Calculated properties

Within transition-state theory on optB88-vdW//r2SCAN+rVV10, the reaction O-H* + HfCp(NMe2)3 → O-Hf(C5H5)(NMe2)2* + HNMe2 (HfCp(NMe2)3 = (cyclopentadienyl)tris(dimethylamido)hafnium) at a full inhibitor layer of trimethoxy(phenyl)silane (bound by SiPh(OMe)3 + H* → SiC8H11O2* + CH4O; 2.1 per nm²) on amorphous SiO2 with 4.1×10¹⁴ OH/cm² (1.45 nm² cell, gas at 10 Pa) (remark: not checked against measurements; an unconfirmed saddle; one patch of a glass that a learned potential made; the slab has a lower form; with estimated vibrations) is found to have a log10 of the net rate per site in s⁻¹, ignoring competing reactions (150 °C) of -8.5, a log10 of the net rate per site in s⁻¹, ignoring competing reactions (250 °C) of -8.1 and a log10 of the net rate per site in s⁻¹, ignoring competing reactions (350 °C) of -7.9.
The reaction [C6H4N3]* + Hf(NMe2)4 → NMe2* + [C6H4N3]Hf(NMe2)3 (Hf(NMe2)4 = tetrakis(dimethylamido)hafnium) at a full inhibitor layer of benzotriazole (bound by benzotriazole + NH2* → C6H4N3* + NH3; 3.4 per nm²) on amorphous Si3N4 with 4.3×10¹⁴ cm⁻² NH2 and 4.3×10¹⁴ cm⁻² NH (1.16 nm² cell, gas at 10 Pa) was studied in transition-state theory on r2SCAN+rVV10 (remark: not checked against measurements; from a constrained structure, not a true saddle; its edge-sharing tetrahedra may be unusually reactive; one patch of a glass that a learned potential made; the final products' energy is unknown; the slab has a lower form; with estimated vibrations), where its log10 of the net rate per site in s⁻¹, ignoring competing reactions (150 °C) equals -36.9, its log10 of the net rate per site in s⁻¹, ignoring competing reactions (250 °C) equals -31.1 and its log10 of the net rate per site in s⁻¹, ignoring competing reactions (350 °C) equals -27.2.
The reaction [C5H6O2]H* + Hf(OtBu)4 → [C5H6O2]Hf(OtBu)3* + tBuOH (Hf(OtBu)4 = tetrakis(tert-butoxo)hafnium) at a full inhibitor layer of acetylacetone (enol) (bound by Hacac → C5H7O2* + ½ H2; 2.5 per nm²), less one molecule per cell, on clean ruthenium (0001) surface (1.57 nm² cell, gas at 10 Pa) was studied in transition-state theory on rev-vdW-DF2//r2SCAN+rVV10 (remark: not checked against measurements; an unconfirmed saddle; the separated products may be too high; with estimated vibrations), where its log10 of the net rate per site in s⁻¹, ignoring competing reactions (150 °C) equals -2.1, its log10 of the net rate per site in s⁻¹, ignoring competing reactions (250 °C) equals -2.7 and its log10 of the net rate per site in s⁻¹, ignoring competing reactions (350 °C) equals -3.1.
The reaction [CH3O3S]* + HfCp(NMe2)3 → NMe2* + [CH3O3S]Hf(C5H5)(NMe2)2* (HfCp(NMe2)3 = (cyclopentadienyl)tris(dimethylamido)hafnium) at a full inhibitor layer of methanesulfonic acid (bound by MeSO3H + OH* → CH3SO3* + H2O; 4.2 per nm²) on amorphous HfO2 with 6.7 OH per nm² (1.19 nm² cell, gas at 10 Pa) was studied in transition-state theory on rev-vdW-DF2//r2SCAN+rVV10 (remark: not checked against measurements; from a constrained structure, not a true saddle; in the adsorbed product the ligand only bridges to the surface; one patch of a glass that a learned potential made; other bonds change too; the product can fall back, so it assumes a further step that takes 1 s; with estimated vibrations), where its log10 of the net rate per site in s⁻¹, ignoring competing reactions (150 °C) equals -24.1, its log10 of the net rate per site in s⁻¹, ignoring competing reactions (250 °C) equals -21.0 and its log10 of the net rate per site in s⁻¹, ignoring competing reactions (350 °C) equals -20.3.